[PET-OMat-S+D3(BJ) (machine-learned potential)] vanadium tin sulfide VSnS4 (P3m1) (remark: without LO-TO splitting): highest zone-center phonon = 382 cm-1